r2SCAN predicts that TaNb₄Si₃ in I4/mcm, no. 140 has a density of 8.24 g/cm³, an energy above competing phases of -12 meV/atom, a cohesive energy of 6.70 eV/atom and a states at Fermi level of 0.37 per eV per atom.
r2SCAN gives Sr2Ni3Sb2O12 in C2/m a density of 5.19 g/cm³, an energy above competing phases of 5 meV/atom and a cohesive energy of 4.76 eV/atom.
r2SCAN+U+rVV10 predicts that BaCrO2 in P4/mmm has a density of 5.98 g/cm³ and an energy above competing phases of 69 meV/atom.
r2SCAN+rVV10 gives BaPd₂SbF in P4/nmm, no. 129 a density of 7.17 g/cm³, a cohesive energy of 4.37 eV/atom and a states at Fermi level of 0.254 per eV per atom.
r2SCAN+rVV10 predicts that GdSI in Pmmn, no. 59 has a density of 5.02 g/cm³, an energy above competing phases of 14 meV/atom and a cohesive energy of 4.97 eV/atom. When GdSI (hexagonal, P-6) is measured, the density is 4.98 g/cm³ (X-ray density).
PBE predicts that Cs2AuBi in Cmcm has a density of 6.00 g/cm³, an energy above competing phases of -90 meV/atom and a cohesive energy of 2.20 eV/atom.
r2SCAN predicts that LiPdCuAu in P4/nmm, no. 129 (no spin) has a density of 11.14 g/cm³, a cohesive energy of 3.56 eV/atom and a states at Fermi level of 0.24 per eV per atom.
r2SCAN predicts that GdZnSn2 in P4/nmm has a density of 8.09 g/cm³, an energy above competing phases of 23 meV/atom, a cohesive energy of 3.48 eV/atom and a states at Fermi level of 0.40 per eV per atom.
r2SCAN+rVV10 gives NaMn₂CrO₆ in P6₃/m, no. 176 a density of 3.91 g/cm³, an energy above competing phases of 7 meV/atom and a cohesive energy of 5.08 eV/atom.
r2SCAN+U gives ZnCo4O5 in P-4m2 a density of 5.34 g/cm³ and an energy above competing phases of 6 meV/atom.
r2SCAN+rVV10 gives AgHgSBr in Pmma, no. 51 a density of 6.70 g/cm³ and a cohesive energy of 2.47 eV/atom. Measurements on AgHgSBr (orthorhombic) find a density of 6.59 g/cm³ (X-ray density).
r2SCAN gives AgSbP₂Se₆ in P-31c, no. 163 a density of 4.72 g/cm³, an energy above competing phases of -12 meV/atom and a cohesive energy of 2.93 eV/atom.
r2SCAN+rVV10 gives HBO2 in Cc a density of 2.70 g/cm³, an energy above competing phases of 47 meV/atom and a cohesive energy of 5.57 eV/atom. When HBO2 (cubic, P-43n) is measured, the density is 2.486 g/cm³ (298 K).
r2SCAN+rVV10 gives LuSCl in P63mc a density of 5.25 g/cm³, an energy above competing phases of 94 meV/atom and a cohesive energy of 5.37 eV/atom.
r2SCAN gives Ta₅Ge₃N in P6₃/mcm, no. 193 a density of 14.05 g/cm³, a cohesive energy of 6.80 eV/atom and a states at Fermi level of 0.32 per eV per atom.
r2SCAN predicts that LuFe₂Ge₂ in I4/mmm, no. 139 has a density of 8.89 g/cm³, an energy above competing phases of -21 meV/atom, a cohesive energy of 4.70 eV/atom and a states at Fermi level of 0.32 per eV per atom.
PBE gives CeNi2Al3 in P6/mmm a density of 5.73 g/cm³, an energy above competing phases of -14 meV/atom, a cohesive energy of 4.63 eV/atom and a states at Fermi level of 0.88 per eV per atom.
r2SCAN predicts that Mg3VO4 in Cmmm has a density of 4.12 g/cm³, an energy above competing phases of 15 meV/atom and a cohesive energy of 5.42 eV/atom.
r2SCAN predicts that MnRh₂S₄ in Fd-3m, no. 227 has a density of 5.15 g/cm³ and a cohesive energy of 4.48 eV/atom.
r2SCAN gives BaGa2Se4 in Cccm a density of 4.78 g/cm³, an energy above competing phases of -37 meV/atom and a cohesive energy of 3.83 eV/atom. Experiment gives BaGa2Se4 (Cccm) a density of 4.78 g/cm³ (SrAl2Se4 type, directly measured density).
LDA predicts that Sc₂RuBe₂ in P4/mbm, no. 127 has a density of 4.96 g/cm³ and a states at Fermi level of 0.91 per eV per atom.
r2SCAN+rVV10 predicts that UNbO4Cl2 in P21/m has a density of 5.58 g/cm³, an energy above competing phases of 44 meV/atom and a cohesive energy of 6.12 eV/atom.
r2SCAN predicts that Sr₄Au₇Sn₉ in P-4m2, no. 115 has a density of 9.02 g/cm³, an energy above competing phases of 18 meV/atom, a cohesive energy of 3.57 eV/atom and a states at Fermi level of 0.34 per eV per atom.
r2SCAN predicts that Ta₅NiP₂ in Ima2, no. 46 has a density of 14.05 g/cm³, an energy above competing phases of 33 meV/atom, a cohesive energy of 7.09 eV/atom and a states at Fermi level of 0.46 per eV per atom.